Compound	Symmetry	Method	Remark	E_mix (ref. MnCoSi and MnIrSi, both Pnma) [meV atom⁻¹]
Mn2CoIrSi2	Pmc2_1	r²SCAN+rVV10	doubtful: it includes the strain energy of another functional's geometry	20.31
Mn4CoIr3Si4	Pm	r²SCAN+rVV10	doubtful: it includes the strain energy of another functional's geometry	6.489